{"compound": "orthorhombic YLaO3", "method": "DD-RSH-CAM with spin-orbit coupling", "theoretical excess of the least direct gap over the band gap by DD-RSH-CAM [eV]": 0.04}
{"compound": "barium yttrium indium telluride (Ba2YInTe5)", "space_group": "Cmc21", "method": "DD-RSH-CAM with spin-orbit coupling", "theoretical excess of the least direct gap over the band gap by DD-RSH-CAM [eV]": 0.00}